Calculated properties

compound, symmetry, system, theory, remark, result
Rh₃B₂ (rhodium boride), Imma, -, MACE-MPA-0 (machine-learned potential), -, average volume per atom 11.6 A^3/atom
ordered NdIn₀.₅Ga₀.₅, P4/mmm, same cell size and shape as La₂InGa, PBEsol, -, magnetic moment per atom 1.86 μB/atom
RbMgAgTe₂ (rubidium magnesium silver telluride), I-4m2, -, HSE06, -, heat of formation -0.91 eV/atom
cesium hexafluoroosmate(V), R-3m, -, rVV10, -, magnetic moment per atom 0.38 μB/atom
ordered SnAs₀.₇₅P₀.₂₅, Pm-3m, -, PET-OMat-S (machine-learned potential), without LO-TO splitting, highest optical phonon frequency at Γ 156 cm^-1
gadolinium titanate, C2/m, -, CHGNet 0.3.0 (machine-learned potential), without LO-TO splitting, highest optical phonon frequency at Γ 797 cm^-1
Mg2TiCd, P4/mmm, -, WC, -, density of electronic states g(E) within roughly 0.2 eV on either side of the Fermi level 0.960 states/eV per atom; mean carrier speed at the Fermi energy 3.053 10⁵ m/s
La₂Mn₂Al₂C (lanthanum manganese aluminum carbide), C2/m, magnetic moments reversed on every other (010) plane, r2SCAN, -, magnetic moment per atom 0.00 μB/atom
Co3 Ge3 Mo1 Si1, P1, external pressure of 2.5 GPa, r2SCAN, -, average volume per atom 12.7 A^3/atom
Pb2AlNbO6, Fm-3m, -, HSE06, -, average volume per atom 12.0 A^3/atom
BaPb₂Te₃ (barium lead telluride), P-3m1, +1% (0001) biaxial strain, evGW0@PBEsol, -, theoretical E_gap 1.72 eV
lead-tin yellow type I, I4/mmm, external pressure of 3 GPa, B3LYP, -, theoretical E_gap 3.56 eV
MgFe₃O₄ (magnesium iron oxide), Pm-3m, moments aligned in the same direction, PBEsol, -, density of electronic states g(E) within roughly 0.2 eV on either side of the Fermi level 0.697 states/eV per atom; spin polarization ratio near the Fermi energy -88.37 %; largest single-site spin moment (m_max) 3.590 μ_B
Ag12In3Au, Fmm2, -, r2SCAN, -, average volume per atom 18.1 A^3/atom
TaMo2O8, C2/m, -, PBEsol, -, average volume per atom 16.2 A^3/atom
Al₂ZrO₅ (aluminum zirconium oxide), Cmcm, -, PBEsol, -, ε(0) 35.7